Q: What does r2SCAN give for Ge(TeO$_3$)$_2$ (P2$_1$/c, monoclinic)?
A: The average self-force constant of Ge is 427 N/m, the average self-force constant of Te is 472 N/m and the average self-force constant of O is 249 N/m.

Q: What does r2SCAN+rVV10 give for Ba2N2I (C2/c)?
A: The average self-force constant of Ba is 91 N/m, the average self-force constant of N is 270 N/m and the average self-force constant of I is 45 N/m.

Q: What does r2SCAN+rVV10 give for AsPO4 (Pnma)?
A: The average self-force constant of As is 358 N/m, the average self-force constant of P is 978 N/m and the average self-force constant of O is 355 N/m.

Task: estimate the r2SCAN result for double perovskite Sr$_2$YTaO$_6$.
Answer: average self-force constant of Sr 107 N/m, average self-force constant of Y 263 N/m, average self-force constant of Ta 473 N/m and average self-force constant of O 177 N/m

Task: estimate the r2SCAN result for monoclinic ZrO2 (P21/c).
Answer: average self-force constant of Zr 356 N/m and average self-force constant of O 212 N/m

Q: What does r2SCAN+rVV10 give for CsErZnTe3 (Cmcm)?
A: The average self-force constant of Cs is 26 N/m, the average self-force constant of Er is 98 N/m, the average self-force constant of Zn is 75 N/m and the average self-force constant of Te is 88 N/m.

Task: estimate the r2SCAN result for YPtP (P-6m2).
Answer: average self-force constant of Y 94 N/m, average self-force constant of Pt 147 N/m and average self-force constant of P 159 N/m

Q: What does r2SCAN give for Cu$_2$MoO$_5$ (C2/m, monoclinic)?
A: The average self-force constant of Cu is 180 N/m, the average self-force constant of Mo is 914 N/m and the average self-force constant of O is 240 N/m.

Q: What does r2SCAN give for ZrTiN (Pmmn)?
A: The average self-force constant of Zr is 158 N/m, the average self-force constant of Ti is 233 N/m and the average self-force constant of N is 225 N/m.

Task: estimate the r2SCAN+rVV10 result for InGa$_2$Sb$_3$ (Cc, monoclinic).
Answer: average self-force constant of In 119 N/m, average self-force constant of Ga 124 N/m and average self-force constant of Sb 146 N/m

Task: estimate the r2SCAN result for BaBiAsO$_6$ (P312, trigonal).
Answer: average self-force constant of Ba 84 N/m, average self-force constant of Bi 500 N/m, average self-force constant of As 489 N/m and average self-force constant of O 211 N/m

Q: What does r2SCAN give for NbO2 (I41/a)?
A: The average self-force constant of Nb is 396 N/m and the average self-force constant of O is 204 N/m.

Task: estimate the r2SCAN+rVV10 result for ordered YAgTe$_{1.5}$Se$_{0.5}$ (Cm, monoclinic).
Answer: average self-force constant of Ag 37 N/m, average self-force constant of Y 98 N/m, average self-force constant of Te 97 N/m and average self-force constant of Se 86 N/m

Q: What does r2SCAN give for X1-Er$_2$SiO$_5$?
A: The average self-force constant of Er is 247 N/m, the average self-force constant of Si is 743 N/m and the average self-force constant of O is 272 N/m.

Q: What does r2SCAN+rVV10 give for CsAgBr$_2$ (Cmcm, orthorhombic)?
A: The average self-force constant of Cs is 24 N/m, the average self-force constant of Ag is 41 N/m and the average self-force constant of Br is 45 N/m.

Q: What does r2SCAN give for Sr$_6$Ga$_2$RuO$_{12}$ (C2/m, monoclinic)?
A: The average self-force constant of Sr is 108 N/m, the average self-force constant of Ga is 256 N/m, the average self-force constant of Ru is 631 N/m and the average self-force constant of O is 157 N/m.